Mg2Si (space group Pnma, #62), point defect As_Si, 1 in 16
functional: vdW-DF2
near-Fermi-level density of states (DOS, window half-width ≈ 0.4 eV): 0.188 states/eV per atom

Ba3In2Sn3 (space group P2_1/m, #11), point defect Bi_Sn (9-fold site), 1 in 12
functional: GAM
near-Fermi-level density of states (DOS, window half-width ≈ 0.4 eV): 0.569 states/eV per atom

TaW3S2Se6 (space group P3m1, #156), point defect Ta_W⁰ (site 2 of 3), 36-atom cell
functional: r²SCAN+D3(BJ)
near-Fermi-level density of states (DOS, window half-width ≈ 0.4 eV): 0.278 states/eV per atom

LiBa2PtO6 (space group Fm-3m, #225)
functional: vdW-DF3-opt1
near-Fermi-level density of states (DOS, window half-width ≈ 0.4 eV): 0.715 states/eV per atom